- α-quartz GeO2 (P3121), Se on O's site: r²SCAN (remark: this charge state isn't settled) μ_Se in the PAW sphere at defect charge state q = +3 0.49 μB, μ_Se in the PAW sphere at defect charge state q = +1 0.51 μB